First-principles data

Crystal, Symmetry, Case, Functional, Density of states within about 0.2 eV of the Fermi level [states/eV per atom]
MgTiRh4Zn2, P4/mmm, +2.4% shear strain between [100] and [001], LDA, 0.383